First-principles data

Formula & Symmetry & Case & Functional & Result \\
\hline
ε-Bi2O3 & Pccn & +2% uniaxial strain along [100] & PBEsol & median optical excitation energy 5.665 eV; E_strained − E_unstrained 0.260 meV per atom; axial stress under uniaxial loading (tensile positive) 0.381 GPa \\
ThTlCuSe3 & Cmcm & - & PBEsol & median optical excitation energy 4.144 eV \\
Mg2In2O5 & P6_3/mmc & - & r²SCAN & median optical excitation energy 8.667 eV \\
Mg2C3 & Pnnm & at 12 GPa & HSE06+BSE & median optical excitation energy 6.584 eV \\
thortveitite-type Sc2Ge2O7 & - & at 9 gigapascals & PBEsol & median optical excitation energy 8.899 eV \\
TlI-type SnS & - & +1.6% uniaxial deformation along [010] & rev-vdW-DF2 & median optical excitation energy 2.515 eV; E_strained − E_unstrained 0.850 meV per atom; axial stress under uniaxial loading (tensile positive) 0.773 GPa \\
Cu2ZnSiTe4 & P1 & - & HSE06 & median optical excitation energy 4.350 eV \\
GeSiO3 & Pm-3m & using the GeTiO3 cell parameters & r²SCAN & median optical excitation energy 5.661 eV \\
Ca3As2 & P6_3/mmc & - & mBJ & median optical excitation energy 4.543 eV \\
Pb2SnO4 & I4/mmm & at 3 gigapascals & TASK & median optical excitation energy 7.283 eV \\
ordered Ge1.5Si1.5C & Pmm2 & - & SCAN & median optical excitation energy 4.575 eV \\
Cs3TlF6 & I4/mmm & - & HLE17 & median optical excitation energy 14.65 eV \\